Formula & Space group & Functional & Direct absorption onset at α = 1 μm⁻¹ [eV] & Calculated absorption edge offset above Eg [eV] & Direct absorption onset at α = 10 μm⁻¹ [eV] & Optical absorption coefficient for vertical transitions at a wavelength of 589 nm [per μm] & Ideal solar conversion efficiency of a 0.5 micron thick PV cell without phonon-assisted absorption [%] \\
\hline
trigonal CaMgSnCl₆ & P-31c & r²SCAN+rVV10 shifted to the HSE06 gap & 4.51 & 0.07 & 4.69 & 0.00 & 0.0 \\